With r2SCAN, we obtain for Gd3Pd6Si4 (Cmmm) a volume of 18.1 Å3/atom.

With r2SCAN, we obtain for Cu4TiLi (F-43m) a formation energy of 0.01 eV per atom.

With r²SCAN+rVV10, we obtain for FeMnCsS3 (C2221) a largest atomic magnetic moment of 3.55 μB, a magnetization of 0.00 T and an energy change from FM to the most stable non-FM ordering of -581 meV per magnetic atom.

With r2SCAN, we obtain for CaB6C2 (Cmmm) a net magnetization of 0.00 μB per atom.

With r²SCAN+rVV10, we obtain for CsBaI3 (Cmcm) a formation energy of -1.94 eV per atom.

With r²SCAN+rVV10, we obtain for P2O2Br8 (P-1) a D_calc of 3.42 g/cc, a ΔE vs. competing phases of 42 meV/atom and a cohesive energy (E_coh) of 2.73 eV per atom.

Calculations on GdBC (Cmmm) with r2SCAN yield a formation energy of -0.06 eV per atom.

With r2SCAN, we obtain for LaPbNaF6 (P3) an ε_elec from r2SCAN of 2.75.

With r²SCANh, we obtain for KYMgCl6 (P312) a calculated band gap of 6.16 eV.

With r2SCAN, we obtain for CuBa2SbO6 (Fm-3m) a largest atomic magnetic moment of 0.90 μB, a magnetization of 0.00 T and an energy change from FM to the most stable non-FM ordering of -75 meV per magnetic atom.

Calculations on PbRbBr3 (Pnma) with r²SCAN+rVV10 yield a net magnetization of 0.00 μB per atom.

With r2SCAN, we obtain for Zn4CsSbP2 (P4/mmm) a calculated band gap of 0.00 eV.